Compound; Symmetry; System; Theory; Remark; Result
amorphous solid Ta₇₂Si₁₈C₁₀; -; melt-quenched; r2SCAN on PBEsol geometries; a learned potential made the glass; electronic density of states at the Fermi energy 0.55 states/(eV atom)
aluminium (Al); #225; randomly placed Rh atoms on Al sites, 2.9 per 100 lattice sites; GGA-PBEsol; -; N(E_F) 0.39 states/(eV atom)
osmium monosilicide (OsSi); #221; antisite disorder, long-range order parameter 0.75, where 1 is ordered and 0 random, begun with parallel moments; GGA-PBEsol; "run without spin, though such a defect may be magnetic; the lattice partly rebuilt itself on relaxing; relaxed without spin"; "N(E_F) 0.26 states/(eV atom); energy per atom relative to the perfect crystal 0.224 eV atom⁻¹"
ruthenium metal (Ru); #194; randomly placed Cu atoms on Ru sites, 3.1 per 100 lattice sites; r2SCAN on PBEsol geometries; -; N(E_F) 0.81 states/(eV atom)
amorphous solid Ta₃₆Si₂₄C₄₀; -; melt-quenched; r2SCAN on PBEsol geometries; "some light atoms bonded to each other; a learned potential made the glass"; electronic density of states at the Fermi energy 0.30 states/(eV atom)
tantalum monocarbide (TaC); #225; free-standing 1.11 nm thick (110) film, 7 atomic layers; r²SCAN; -; N(E_F) 0.356 states/(eV atom)
Mo; Im-3m; randomly placed S atoms on Mo sites, 6.0 per 100 lattice sites; GGA-PBEsol; -; N(E_F) 0.65 states/(eV atom)
titanium (Ti); #194; free-standing 5.1 nm thick (0001) film, 22 atomic layers; r²SCAN; "magnetic here, unlike the bulk, perhaps spuriously; functionals differ widely on its moments"; N(E_F) 0.794 states/(eV atom)
zirconium trialuminide (Al₃Zr); #139; free-standing 1.27 nm thick (110) film, D023 structure, 9 atomic layers, both faces Al-terminated; PBEsol on rescaled r2SCAN geometries; -; N(E_F) 0.290 states/(eV atom)
Al₃Hf; #139; free-standing 1.11 nm thick (001) film, D022 structure, 5 atomic layers, both faces Al-terminated; r²SCAN; -; N(E_F) 0.348 states/(eV atom)
amorphous solid Ir₇₂Ta₁₈N₁₀; -; melt-quenched; r2SCAN on PBEsol geometries; a learned potential made the glass; electronic density of states at the Fermi energy 0.72 states/(eV atom)
iridium (Ir); #225; randomly placed Mg atoms on Ir sites, 2.9 per 100 lattice sites; r2SCAN on PBEsol geometries; -; N(E_F) 0.84 states/(eV atom)
amorphous solid Mo₃₆Si₂₄N₄₀; -; melt-quenched; r2SCAN on PBEsol geometries; a learned potential made the glass; electronic density of states at the Fermi energy 0.35 states/(eV atom)
amorphous solid Mo₃₆Si₂₄C₄₀; -; melt-quenched; r2SCAN on PBEsol geometries; "some light atoms bonded to each other; a learned potential made the glass"; electronic density of states at the Fermi energy 0.37 states/(eV atom)
Cu₂Al₃; #164; free-standing 0.74 nm diameter [10-10] nanowire, 21 atoms per repeat, as Al13Cu8; r²SCAN; partly reconstructed from the ideal cut; N(E_F) 0.360 states/(eV atom)
amorphous Ru36W24C40; -; melt-quenched; r2SCAN on PBEsol geometries; "some light atoms bonded to each other; not fully relaxed; a learned potential made the glass"; electronic density of states at the Fermi energy 0.47 states/(eV atom)
Re; P63/mmc; free-standing 0.48 nm thick (10-10) film, 4 atomic layers, both faces Re-terminated and cut 0.80 Å above the next layer; RPBE on rescaled r2SCAN geometries; -; N(E_F) 0.849 states/(eV atom)
Al2La; Fd-3m; randomly placed La vacancies, 5.9 per 100 lattice sites, or 18% of the La sites; r2SCAN on PBEsol geometries; -; N(E_F) 0.48 states/(eV atom)
Pt₂Al₃; #164; free-standing 0.81 nm diameter [0001] nanowire, 17 atoms per repeat, as Al10Pt7; r²SCAN; -; N(E_F) 0.386 states/(eV atom)
amorphous solid Ti₃₀Si₄₅O₂₅; -; melt-quenched; r2SCAN on PBEsol geometries; "its elements have begun to separate, so it may depend on the cell's size; a learned potential made the glass"; electronic density of states at the Fermi energy 0.40 states/(eV atom)
metallic rhodium (Rh); #225; randomly placed Re atoms on Rh sites, 12.0 per 100 lattice sites; GGA-PBEsol; -; N(E_F) 1.1 states/(eV atom)
amorphous solid Ti₄₅N₃₀O₂₅; -; melt-quenched; r2SCAN on PBEsol geometries; a learned potential made the glass; electronic density of states at the Fermi energy 0.40 states/(eV atom)
amorphous Ta72Al18N10; -; melt-quenched; r2SCAN on PBEsol geometries; a learned potential made the glass; electronic density of states at the Fermi energy 0.58 states/(eV atom)
Al3Sc; Pm-3m; randomly placed Ta atoms on Sc sites, 2.9 per 100 lattice sites, or 12% of the Sc sites; r2SCAN on PBEsol geometries; -; N(E_F) 0.30 states/(eV atom)
IrAl; #221; free-standing 5.08 nm thick (110) film, 24 atomic layers; PBEsol on rescaled r2SCAN geometries; -; N(E_F) 0.209 states/(eV atom)
Os2Al3; I4/mmm; free-standing 0.44 nm thick (110) film, 2 atomic layers; PBEsol + non-self-consistent spin-orbit coupling on rescaled r2SCAN geometries; -; N(E_F) 1.01 states/(eV atom)
tantalum disilicide (TaSi₂); #180; free-standing 0.82 nm diameter [10-10] nanowire, 30 atoms per repeat, as Ta10Si20; RPBE on rescaled r2SCAN geometries; -; N(E_F) 0.585 states/(eV atom)
nickel monosilicide (NiSi); #62; randomly placed Rh atoms on Ni sites, 12.0 per 100 lattice sites, or 24% of the Ni sites; GGA-PBEsol; a cell changed shape, which a film might not allow; N(E_F) 0.27 states/(eV atom)
rhodium monosilicide (RhSi); #62; randomly placed Si vacancies, 12.0 per 100 lattice sites, or 24% of the Si sites; LDA on PBEsol geometries; "the lattice partly rebuilt itself on relaxing; a cell changed shape, which a film might not allow; not fully relaxed"; N(E_F) 0.43 states/(eV atom)
cobalt disilicide (CoSi₂); #225; randomly placed Sn atoms on Si sites, 5.8 per 100 lattice sites, or 9% of the Si sites; LDA on PBEsol geometries; -; N(E_F) 0.34 states/(eV atom)
Al3Ti; I4/mmm; free-standing 0.91 nm thick (112) film, D022 structure, 4 atomic layers; RPBE on rescaled r2SCAN geometries; functionals differ widely on its moments; N(E_F) 0.546 states/(eV atom)
amorphous solid Ti₄₅Si₃₀C₂₅; -; melt-quenched; r2SCAN on PBEsol geometries; "some light atoms bonded to each other; a learned potential made the glass"; electronic density of states at the Fermi energy 0.48 states/(eV atom)